Computed values

When a Si(Hf)-F(O) pair in baddeleyite-type HfO2 (charge 0, spin 1/2, on the O site with 3 Hf at a mean 2.08 Å, about C1 symmetry, nucleus: Hf with 7 O at 2.03 to 2.24 Å, 3.48 Å from the atom with the most spin) is calculated with HSE06, the Voronoi spin population of the atom is 0.006 electrons and the d-orbital spin population in the atom's PAW sphere is 0.005 electrons. We ran PBEsol on HSE06 geometries on a Be(Si)-As(Si) pair in 4H-SiC (4H polytype, charge 0, spin 1/2, on the hexagonal site of Si and the quasi-cubic site of Si, about C1 symmetry, nucleus: Si with 4 C at 1.86 to 1.90 Å, 1.86 Å from the atom with the most spin, the highest in isotropic coupling's size of 3 such) and found that its Voronoi spin population of the atom is 0.010 electrons. When a W(Hf)-La(Zr) pair in Hf1 O4 Zr1 in Pc (polar orthorhombic phase, Hf and Zr in alternate (001) planes, charge -2, spin 3/2, about C1 symmetry, nucleus: La with 8 O at 2.21 to 2.83 Å, part of the defect, 3.65 Å from the atom with the most spin) is calculated with DD-PBE0 on HSE06 geometries, the Voronoi spin population of the atom is 0.012 electrons. When the point defect Bi(Si) in Si (charge 0, spin 1/2, about Td symmetry, nucleus: Si with 4 Si at 2.36 Å, 4.48 Å from the atom with the most spin, mean of 6 alike) is calculated with HSE06 (remark: the cell is far too small for this state), the Voronoi spin population of the atom is 0.003 electrons and the site-projected net spin of s character (PAW sphere) is 0.003 electrons. We ran DD-PBE0 on HSE06 geometries on the point defect C(O) in rutile SnO2 (charge +3, spin 1/2, about C1 symmetry, nucleus: Sn with 6 O at 1.98 to 2.29 Å, 3.16 Å from the atom with the most spin) (remark: this charge is never the stable one; a lower, rearranged state exists) and found that its Voronoi spin population of the atom is 0.004 electrons. We ran DD-PBE0 on HSE06 geometries on the point defect Ag(Si) in zinc-blende SiGe in F-43m (an ordered alloy, charge -2, spin 1/2, about C1 symmetry, nucleus: Si with 4 Ge at 2.40 Å, 6.04 Å from the atom with the most spin) and found that its Voronoi spin population of the atom is 0.018 electrons. When a V(O)-Ta(Zr) pair in baddeleyite (ZrO2) (charge 0, spin 1/2, on the O site with 4 Zr at a mean 2.21 Å, about C1 symmetry, nucleus: Zr with 6 O at 2.04 to 2.31 Å, 3.32 Å from the atom with the most spin) is calculated with DD-PBE0 on HSE06 geometries, the Voronoi spin population of the atom is 0.027 electrons. We ran HSE06 on a Hf(Si)-B(Si) pair in β-Si3N4 (charge 0, spin 1/2, about Cs symmetry, nucleus: Si with 4 N at 1.73 to 1.75 Å, 3.31 Å from the atom with the most spin, mean of 2 alike) and found that its Voronoi spin population of the atom is 0.000 electrons, its p-orbital spin population in the atom's PAW sphere is -0.001 electrons and its d-orbital spin population in the atom's PAW sphere is 0.001 electrons. We ran PBEsol on HSE06 geometries on Hf on La's site next to Hf on La's site in hexagonal La2O3 in P-3m1 (charge +1, spin 1/2, about C1 symmetry, nucleus: La with 7 O at 2.38 to 3.04 Å, 3.48 Å from the atom with the most spin, mean of 2 alike) (remark: this charge is never the stable one) and found that its Voronoi spin population of the atom is 0.104 electrons. When a Hf(Y)-Al(Y) pair in cubic Y2O3 (charge 0, spin 1/2, on the Y site with 6 O at a mean 2.28 Å and the Y site with 6 O at a mean 2.28 Å, about C1 symmetry, nucleus: O with 4 Y at 2.23 to 2.31 Å, 4.09 Å from the atom with the most spin) is calculated with r²SCAN on HSE06 geometries, the Voronoi spin population of the atom is 0.075 electrons. We ran HSE06 on a Zr(Al)-La(Al) pair in α-Al2O3 (charge +2, spin 1/2, about C1 symmetry, nucleus: La with 11 O at 2.13 to 3.07 Å, part of the defect, 4.13 Å from the atom with the most spin) and found that its Voronoi spin population of the atom is 0.030 electrons, its site-projected net spin of s character (PAW sphere) is 0.003 electrons, its p-orbital spin population in the atom's PAW sphere is 0.019 electrons, its d-orbital spin population in the atom's PAW sphere is 0.009 electrons and its f-electron spin density integrated over the atomic PAW sphere is 0.002 electrons. We ran r²SCAN on HSE06 geometries on a C(i)-Ge(C) pair in C in Fd-3m (charge -1, spin 1/2, about Cs symmetry, nucleus: C with 3 C at 1.33 to 1.40 Å, part of the defect and with the most spin) and found that its Voronoi spin population of the atom is 0.662 electrons. We ran r²SCAN on HSE06 geometries on a Zr(Al)-C(N) pair in Al1 N1 (charge +1, spin 1/2, about C3v symmetry, nucleus: C with 3 Al at 1.97 Å and 1 Zr at 2.10 Å, part of the defect and with the most spin) and found that its Voronoi spin population of the atom is 0.637 electrons.